Calculated properties

Within r2SCAN meta-GGA, the Mo-doped Σ9 (114)[1-10] symmetric tilt grain boundary in fcc Rh (0.82 solute atoms per nm²) (remark: this method missed its lab check) is found to have a segregation energy from its most stable site in bulk Rh (negative if bound) (most stable site) of -0.22 eV.